Simulation summary

According to VASP (PBEsol with hybrid band edges), WS2, doped with 10^20.6 cm⁻³ Nb, grown at 800 °C with anion share 1 (remark: in holes, at the solubility limit) has a log10 of the doping limit per cm³ of 19.61.